Computed values

Formula	Space group	Case	Method	Density of electronic states g(E) within roughly 0.2 eV on either side of the Fermi level [states/eV per atom]
Pd2AsTe	P21/c	(010) surface, 12.9 Å film	GGA-PBEsol	0.528
CoZr2Si2 (010)	C2/m	5.8 Å thick	HSE	0.533